PBEsol predicts that CrRh2Te4 (No. 12) (-2% biaxial strain in the (100) plane) has a largest Rh–ligand distance in the first coordination shell of 2.836 Å and a (100) out-of-plane strain of 2.041 %.